N on O's site next to N on O's site in rutile GeO2 (P42/mnm) (charge 0, spin 1, about C2h symmetry, nucleus: Ge with 5 O at 1.86 to 1.92 Å and 1 N at 1.91 Å, 1.91 Å from the atom with the most spin, mean of 4 alike) was studied in PBEsol on HSE06 geometries, where its ⁷³Ge quadrupolar coupling constant equals 32.2 MHz and its spin density integrated over the atom's Voronoi cell equals -0.005 electrons.